Calculated properties

a search for surface states (r2SCAN) gives CdTi2O5 (Cmcm) (remark: may differ on a face or cut of like energy) a theoretical extent of unoccupied surface states into the band gap of 0.32 eV, a theoretical intrusion of filled surface bands into the bulk gap of 0.00 eV and a theoretical energy range of the band gap covered by surface states of 0.32 eV.
r2SCAN predicts that BaTiO3 (Amm2) has a ΔE_f of -3.4 eV atom⁻¹. In experiments on BaTiO3 (P4mm), the formation enthalpy is -394.8 kcal/mol.